Formula, Space group, Theory, Remark, Formation energy per atom [eV per atom]
Zn2InNO2, "Cmc2_1, #36", HSE06 hybrid DFT, -, -0.97
Hf4ZrTiN4, "P2/m, #10", rev-vdW-DF2, doubtful: it includes the strain energy of another functional's geometry, -1.59
Ti3S4Se2, "P3m1, #156", rev-vdW-DF2, -, -1.44
BaWS4, I41/a, DFT (PBEsol), -, -1.03
RuPtCuAl3, I4/mmm, HSE06 hybrid DFT, -, -0.82
BaAu2Sn2, "I4/mmm, #139", r2SCAN meta-GGA, -, -0.60
VW2, "C2/m, #12", DFT-LDA, doubtful: it includes the strain energy of another functional's geometry, -0.09
tetragonal SrNbO3, -, rSCAN, doubtful: it includes the strain energy of another functional's geometry, -3.04
Li3CaRu2Ga6, "R3m, #160", PET-OMat-S (machine-learned potential), -, -0.33
NaAlSnTe3Se, "P1, #1", r2SCAN meta-GGA, -, -0.63
tungsten triselenide, "Im-3, #204", optB88-vdW, doubtful: it includes the strain energy of another functional's geometry, -0.17
Nb6SnIr, "Pm-3, #200", SCAN, -, -0.37
Hf2RuCu, "Fm-3m, #225", r2SCAN meta-GGA, -, -0.43
RbNaBr2, "R-3m, #166", DFT-LDA, -, -1.87
Nb6BiSb, Pm-3, PET-OMAD-S (machine-learned potential), -, -0.18
Co4AlInGaGe, Pmm2, DFT (PBEsol), -, -0.21